Calculations on the first transition state in the aqueous cleavage of the Ge-F bond of [GeF4-F]⁻ by water (helped by HF) (3 further explicit waters, etchant at 1 mol/L, associative path; at this point: Ge-O forms) with ωB97M-V/SMD//B3LYP-D4 yield a Ge(central)–F(leaving) Wiberg index of 0.58, a partial charge on the central Ge from IAO population analysis of 1.96 e, a leaving F atom charge (IAO) of -0.60 e and a Ge-O WBO (bond being formed) of 0.03.